When the recoil ejection of NH3 from the surface of GaN(0001) with 0.75 ML NH2 and 0.25 ML NH3 on top Ga sites (individual trajectory after a 2.521 eV surface-normal kick toward the vacuum on NH3 as a whole, linked to the slab by 1 N–Ga bond, its N located 0.55 Å below the uppermost atom, 1.05 nm² cell at 0 K) is calculated with r²SCAN molecular dynamics (remark: may be off, as the trajectory didn't conserve energy well), the maximum restoring force on NH3 is 1.90 eV/Å, the outward z-displacement of NH3 at the point of maximum force is 0.45 Å, the emission angle θ with respect to the surface normal as the NH3 comes clear is 5 degrees, the lateral kinetic energy of NH3 as it clears the surface is 0.00 eV, the internal (rotational + vibrational) kinetic energy of the ejected NH3 as it comes clear is 0.03 eV and the slab kinetic energy as NH3 clears the surface is 0.26 eV.
When the V_O–Mg_Hf complex in HfZrO4 in Pc (O site, 2 Hf + 2 Zr neighbours at a mean 2.19 Å, net moment 1 μB at charge -1 and 0 μB at charge -2, metastable form at charge -1) is calculated with r2SCAN meta-GGA (remark: such values missed their lab check), the Franck–Condon energy EFC in final charge state -1, from the ground-state geometry of initial charge state -2 is 0.86 eV, the S (q = -1, from the q = -2 geometry) is 23, the energy of the effective phonon mode at charge -1, 1D configuration coordinate for the -1/-2 transition is 30 meV, the Franck–Condon energy EFC in final charge state -2, from the ground-state geometry of initial charge state -1 is 0.79 eV, the S (q = -2, from the q = -1 geometry) is 21 and the energy of the effective phonon mode at charge -2, 1D configuration coordinate for the -1/-2 transition is 29 meV.
When gaseous C2H2 (name: acetylene) is calculated with binary-encounter-Bethe (BEB) theory on G0W0 levels//ωB97X-D3(BJ) (remark: this method missed its lab check), the total electron ionization (EI) cross-section maximum is 4.58 Å².
When a shorted capacitor of monoclinic (P21/c) HfO2 (001) between O-ended IrO2(100) electrodes (8 cation planes thick, clamped to the polar phase's lattice, twofold axis a along the polar phase's long axis, rutile IrO2 strained to fit the film, abrupt single-domain model) is calculated with RPBE on r²SCAN+rVV10 geometries (remark: not checked against measurements; the electrode is strained by up to 5.1%; an electrode reconstructed), the magnitude of the film's internal electric field along the surface normal is 1.5 MV/cm.
We ran HSE06 on r²SCAN geometries on an O atom (bonded to 1 In, 1 Ga and 1 Zn; 2.68 Å from the defect) at interstitial H (charge +1; as a hydroxyl; nearest metals Ga at 2.5 Å, Ga at 2.5 Å, In at 2.8 Å, In at 2.8 Å and Ga at 3.2 Å) in glassy InGaZnO4 (remark: such values missed their lab check; a learned potential made the glass; includes a lasting rearrangement of the glass; the sign means little, as η is near 1) and found that its oxygen-17 quadrupolar coupling C_Q is -5.07 MHz.
When the reaction Si-OH + HBr → Si-Br + H2O of one molecule with one Si-OH bond in amorphous SiO2 with one OH group to six Si (modelled as Si36O75H6) (at one 1.62 Å bond picked for a low product, with the attacked Si bonded to 4 O, and the leaving O to 1 H and 1 Si at an angle of 118° to the bond) is calculated with rev-vdW-DF2 on r²SCAN+rVV10 geometries (remark: barely checked against measurements; the glass is a bond-switching model; probably about 0.2 eV too low, to judge by coupled cluster on molecules), the ΔE‡ (relative to the separated gas molecule and glass) is 0.75 eV and the activation barrier ΔE‡ referenced to the molecule's most stable precursor state at the bond is 1.30 eV.
When Zr on Al's site next to a vacancy of Al in wurtzite AlN in P63mc (charge +1, spin 3/2, about Cs symmetry, nucleus: Al with 4 N at 1.87 to 1.88 Å, 1.88 Å from the atom with the most spin, mean of 2 alike) is calculated with DD-PBE0 on HSE06 geometries (remark: the ground state is unsure), the aluminum-27 nuclear quadrupole coupling eQV_zz/h is 2.92 MHz and the net unpaired spin inside the atomic Voronoi polyhedron is 0.000 electrons.
When a Cl_i center in Si (charge 0, spin 1/2, about C2 symmetry, nucleus: Si with 4 Si at 2.35 to 2.36 Å, 4.46 Å from the atom with the most spin, mean of 2 alike) is calculated with DD-PBE0 on HSE06 geometries (remark: the cell is far too small for this state; sensitive to the k-mesh), the net unpaired spin inside the atomic Voronoi polyhedron is 0.005 electrons.
We ran r²SCAN on HSE06 geometries on a Hg_Si center in β-Si3N4 in P6_3/m (charge +1, spin 3/2, about C1 symmetry, nucleus: N with 2 Si at 1.71 Å and 1 Hg at 2.15 Å, 3.19 Å from the atom with the most spin) (remark: the ground state is unsure) and found that its e²Qq/h (¹⁴N) is 3.44 MHz and its net unpaired spin inside the atomic Voronoi polyhedron is 0.516 electrons.
We ran BEEF-vdW on rev-vdW-DF2 geometries on an ordered monolayer of the phosphonic acid C10H6F17O3P (R-PO(OH)2 → RPO3H* + ½ H2, R = 1H,1H,2H,2H-perfluorodecyl) on bare Al(111) surface (grafting density 2.42 molecules/nm², 1 per simulation cell) (remark: this kind of calculation missed its lab check; such changes were mostly too negative; a thicker slab binds a little more weakly) and found that its work function shift relative to the uncoated surface is -0.01 eV.
When a P_O center in ZnO (total magnetic moment 0 μB for q = +7 and 1 μB for q = +6) is calculated with HSE06 hybrid DFT (remark: it has rearranged away from the named sites; the same atoms are lower as another defect; an unsure charge correction; from an extrapolated curve; such values missed their lab check), the Franck–Condon energy EFC in final charge state +6, from the ground-state geometry of initial charge state +7 is 1.20 eV.
When an O atom (bonded to 3 Ga; 2.63 Å from the defect) at an O vacancy holding one H (charge -1; as H on metal; the missing O was bonded to 2 Ga and 1 Zn; nearest metals Zn at 1.6 Å, Ga at 1.7 Å, Ga at 1.9 Å, Ga at 3.2 Å and Ga at 3.2 Å) in a-InGaZnO (In:Ga:Zn = 1:4:1) is calculated with r2SCAN meta-GGA (remark: such values missed their lab check; a learned potential made the glass; metals trap two of the electrons, and in HSE06 such forms are almost never as stable as charge +1), the oxygen-17 quadrupolar coupling C_Q is 6.12 MHz and the asymmetry parameter η of the electric field gradient tensor is 0.18.
When P-4m2 Si3Ge with 7.5×10²⁰ Tl atoms/cm³ occupying 6.25% of the Ge positions (ordered alloy, periodically repeated neutral dopants, lattice constants fixed at the undoped r2SCAN values, no SOC) is calculated with r2SCAN meta-GGA (remark: not checked against measurements), the depth of the Fermi level below the VBM (pristine host, same hole density, compensating jellium) is 0.284 eV.
We ran r2SCAN meta-GGA on an In atom (bonded to 6 O; to 5 O without the defect; 2.61 Å from the defect) at interstitial H (charge -1; as a hydroxyl; nearest metals In at 2.4 Å, In at 2.5 Å, In at 2.5 Å, In at 2.6 Å and Ga at 3.0 Å) in indium gallium oxide (amorphous, 2 In per 1 Ga) (remark: such values missed their lab check, which had only other elements; a learned potential made the glass; metals trap two of the electrons, and in HSE06 such forms are almost never as stable as charge +1; includes a lasting rearrangement of the glass) and found that its indium-115 quadrupolar coupling C_Q is -216 MHz and its asymmetry parameter η of the electric field gradient tensor is 0.36.
We ran DFT (PBEsol) on a cluster of 4 Ag atoms on Mo(110) precovered with 0.5 ML of O at threefold sites in a (2×1) pattern (no reaction with the surface) (remark: the same calculation in r2SCAN+rVV10 missed its lab check; a larger cell may hold a lower, longer shape) and found that its relative energy of the upright or heaped isomer with respect to the flat-lying isomer is -0.13 eV.
We ran r²SCAN+rVV10 on the reaction SiH2(NEt2)2 → SiH2(NEt2)* + NEt2* (dissociative adsorption) on bare siloxane-terminated α-quartz SiO2(0001) (slab area 1.44 nm² per cell) (remark: another bond may react more easily; may be largely strain) and found that its zero-point energy correction to ΔE_rxn (separated reactants → product) is 0.00 eV.